{"formula": "an N vacancy with added 2 H near the interface of Al2O3 on GaN(0001)", "case": "4.1 Å into the GaN from interface 1, the Ga face, (0001), of GaN against Al2O3", "xc": "HSE06", "remark": "one site in one model; one charge is only metastable; this method missed its lab check", "ε(+1/0) − E_VBM, GaN [eV]": 3.28}